r2SCAN gives Sc3S4 (scandium sulfide) [Cmmm] a bulk modulus B0 of 78 GPa.

r²SCAN+U predicts that Ni2MnTiO6 [R3] has a formation energy of -2.02 eV atom⁻¹.

PBEsol gives CoNi6Ga intermetallic [P-6m2] a net magnetic moment μ of 0.52 μB per atom.

r²SCAN+rVV10 predicts that SrBC2 [P21/c] has a net magnetic moment μ of 0.00 μB per atom.

HSE06 predicts that NaIn3Al4Se8 [P1] has a calculated bandgap energy of 1.12 eV.

r2SCAN predicts that ScCuSn intermetallic [F-43m] has a formation energy of -0.61 eV atom⁻¹.

r²SCAN+rVV10 gives Y2Sc2ZrP3 [P4/nmm] a calculated bandgap energy of 0.00 eV.

r²SCAN+rVV10 predicts that Rh2Se3 (rhodium selenide) [R-3c] has an elastic shear modulus of 62 GPa and a Young's modulus (Y) of 160 GPa.

r2SCAN predicts that Ga5TiO4 (gallium titanium oxide) [P2_1/c] has a volume per atom of 14.7 Å³ per atom.

r²SCAN+U gives Cu5MnO4 (copper manganese oxide) [Immm] a net magnetic moment μ of 0.40 μB per atom.

r2SCAN predicts that Cs2NiAs2 (cesium nickel arsenide) [Cmcm] has a density ρ of 4.86 g/cm^3, an energy above the convex hull of competing phases of -34 meV atom⁻¹ and an E_coh of 2.89 eV atom⁻¹.

r2SCAN gives AuAlWO6 (gold aluminum tungsten oxide) [P2_1/m] a net magnetic moment μ of 0.00 μB per atom.